Computed values

Formula & Theory & Remark & 0 K thermochemical threshold energy [eV] \\
\hline
dissociative electron ionisation of an isolated Ni(O)H molecule giving neutral NiH, O⁺ and 2 outgoing electrons & r²SCAN-D4//ωB97X-D3(BJ) & not checked against measurements; a ground state's spin is unsure & 17.22 \\